Within PBE+D3(BJ), Sb incorporated on the Te sublattice (next to 3 Re) in MoReS2Te2 in P3m1 (site fraction 1/8) is found to have a DOS within ~0.4 eV of EF of 0.314 states/eV per atom. Within r2SCAN meta-GGA, Ga3BP4 in P-43m is found to have a volume per atom of 18.1 Å^3/atom. The (1 0 0) surface plane of ordered Ga0.6Al0.4Sb in Imm2 (6.5 Å thick film) was studied in HSE06 hybrid DFT, where its ionization potential equals 5.14 eV. The (11-20) surface plane of Ge2SiC in P3m1 (7.1 Å thick film) was studied in r2SCAN meta-GGA, where its specific surface energy equals 0.76 J/m². The (10-10) surface plane of AuCuSb2 (gold copper antimonide) in P-3m1 (7.4 Å thick film) was studied in DFT (PBEsol), where its average nearest-neighbor distance ⟨dNN⟩ equals 2.623 Å, its slab thickness d between the centres of the outermost atoms equals 5.866 Å and its min. internuclear distance equals 2.578 Å. Na2BiSbO4 in C2 was studied in DFT (PBE), where its ΔHf equals -1.45 eV atom⁻¹. Within DFT (PBE), the (11-20) surface plane of NiAs-type CrSb in P63/mmc (8.0 Å thick film) is found to have a specific surface energy of 1.00 J/m². Within vdW-DF2, Li incorporated on the Zn sublattice in ordered Mg0.75Zn0.25O in Cmmm (site fraction 1/4) is found to have a calculated largest eigenvalue gap in the neighborhood of the Fermi level of 3.847 eV and a calculated HOMO-LUMO gap of 0.000 eV. Within HSE06 hybrid DFT, an ultrathin sheet of BC8 (far configuration) (remark: doubtful: the moment doesn't fit the electron count, so bands are partly filled on this k-mesh) is found to have a net spin magnetization integrated over the cell of 1 μ_B and a maximum site-projected spin moment of 0.036 μ_B. NbTi2Hf2C2N3 in Imm2 was studied in SevenNet-0 (machine-learned potential), where its volume per atom equals 11.0 Å^3/atom. Zn incorporated on the Al sublattice in rhombohedral AlBiO3 in R3c (site fraction 1/8) was studied in DFT (PBEsol) (remark: doubtful: the moment doesn't fit the electron count, so bands are partly filled on this k-mesh), where its net spin magnetization integrated over the cell equals 0.558 μ_B and its maximum site-projected spin moment equals 0.044 μ_B. Li3NaC2O6 in C2/m was studied in r2SCAN meta-GGA, where its ΔHf equals -1.90 eV atom⁻¹. Neutral interstitial vanadium in VNiSi (vanadium nickel silicide) in F-43m (24-atom supercell, referenced to the pure elements) was studied in WC (remark: doubtful: it includes the strain energy of another functional's geometry), where its defect formation enthalpy ΔHf equals 0.00 eV. Within MS2, a neutral S-on-Sn antisite (site 4 of 4) in Pb2Sn4S3Se3 in Pm (24-atom cell, from the pure elements) (remark: doubtful: it includes the strain energy of another functional's geometry) is found to have a defect formation enthalpy ΔHf of 2.08 eV. Within DFT (PBE), Al at a substitutional site (site 2 of 2) in 4H-Ge (site fraction 1/32) is found to have an a-axis length of 4.069 Å, a c-axis lattice parameter of 13.39 Å, a mean distance between the dopant and its 4 nearest neighbours of 2.485 Å and a relative change in volume per atom of 0.100 %. A neutral Y-on-La antisite defect in LaYO3 (lanthanum yttrium oxide) in P3m1 (+2% biaxial strain in the (0001) plane, 30-atom supercell) was studied in r2SCAN meta-GGA, where its calculated largest eigenvalue gap in the neighborhood of the Fermi level equals 4.363 eV and its calculated HOMO-LUMO gap equals 4.363 eV.